rev-vdW-DF2 run on ordered Cd0.5Zn0.5S(11-20) slab (P3m1), thickness t = 5.9 Å finished: E_surf = 0.48 J m⁻²
LDA run on CrAsSe4 (P2/m) (remark: doubtful: it includes the strain energy of another functional's geometry) finished: E_form = -0.24 eV atom⁻¹
PW91 run on InBi (indium bismuthide) (P4/nmm), (001) face, thickness t = 14.6 Å (remark: doubtful: it includes the strain energy of another functional's geometry) finished: E_surf = 0.15 J m⁻²
PBE0@PBE run on CsCl-type cesium iodide(110) slab (Pm-3m), thickness t = 12.7 Å finished: calculated band-gap energy = 5.16 eV; vs experiment: bulk CsI (Pm-3m): band gap = 6.2 eV
PET-MAD-S 1.6 (machine-learned potential) run on eta-Hf3N2(11-20) slab, thickness t = 9.7 Å finished: E_surf = 2.57 J m⁻²
GGA-PBE run on Ta2TiC3 (Immm), (001) surface, 4.7 Å film finished: mean nearest-neighbour distance = 2.170 Å, film thickness t from the outermost nuclear positions = 3.169 Å, shortest interatomic distance d_min = 2.118 Å
WC run on ZnHgCdTe3(010) slab (Imm2), thickness t = 6.7 Å finished: electron affinity = 3.59 eV
r2SCAN+D3(BJ) run on WMoS3Se (P3m1), V_Mo^{0} (next to 6 S), 36-atom simulation cell finished: mean outward relaxation of the nearest neighbours around the defect = 0.082 Å, displacement d_max of the most displaced host atom = 0.149 Å
GGA-PBEsol run on Ga3AlSb4 (Cm) finished: E_form = -0.11 eV atom⁻¹
GGA-PBEsol run on PtHfGe2(100) slab (Pmn21), thickness t = 7.7 Å (remark: doubtful: it includes the strain energy of another functional's geometry) finished: E_surf = 1.58 J m⁻²
PET-OMAD-S (machine-learned potential) run on Sn2S3Te (P3m1), neutral S vacancy (site 1 of 3), 24-atom cell, from the pure elements (remark: doubtful: it includes the strain energy of another functional's geometry) finished: defect formation enthalpy ΔHf = 1.61 eV
GGA-PBE run on MoHfC (P3m1), Mn_Hf, substituted fraction x = 1/9 finished: a-axis lattice constant = 3.113 Å, lattice parameter c = 4.968 Å, ⟨d⟩ from the doped site to its 3 NNs = 2.103 Å, relative change in volume per atom = -2.080 %
GGA-PBE run on Pt (Fm-3m) (remark: doubtful) finished: density of states within about 0.4 eV of the Fermi energy = 1.476 states/eV per atom
r²SCAN run on Li3Hg(110) slab (Fm-3m), thickness t = 4.6 Å finished: density of states within about 0.2 eV of the Fermi energy = 0.523 states/eV per atom
PBE+D3(BJ) run on TaHfS3Se (P3m1), H_i^{0}, 24-atom simulation cell finished: displacement d_max of the most displaced host atom = 0.302 Å
GGA-PBE run on WGeSi(110) slab (I4mm), thickness t = 4.6 Å finished: work function = 4.37 eV
GGA-PBEsol run on Ti3CN2 (C2/m) (remark: without LO-TO splitting) finished: highest-frequency Γ mode without LO–TO splitting = 663 cm^-1
r2SCAN+rVV10 run on SnPb3SeTe3 (P4/mmm), Bi_Pb (next to 1 Se and 5 Te), substituted fraction x = 1/12 finished: calculated HOMO-LUMO gap = 0.000 eV
GGA-PBEsol run on CdZn2Mg3O6 (Pm) finished: excess enthalpy over a mechanical mixture of Pm MgZnO2 and Pm MgCdO2 = 5.514 meV atom⁻¹
GGA-PBEsol run on Zn2TeS (P-4m2) finished: volume per atom = 23.4 Å³/atom
PBE+D3(BJ) run on Bi2YSbS6 (Cm), 2D sheet, 2-layer-thick film finished: cleavage energy = 0.34 J m⁻²
PET-OMat-S (machine-learned potential) run on NaYS2 (sodium yttrium sulfide) (R-3m), V_Y^{0}, 28-atom supercell, elemental reference states finished: defect formation enthalpy ΔHf = 9.51 eV
MACE-MPA-0 (machine-learned potential) run on TiSi (titanium monosilicide) (Cmmm), (100) face, thickness t = 10.8 Å finished: E_surf = 1.80 J m⁻²
GGA-PBE run on CsI3 (cesium triiodide) (Pnma), (001) face, thickness t = 5.0 Å finished: ionisation energy = 5.99 eV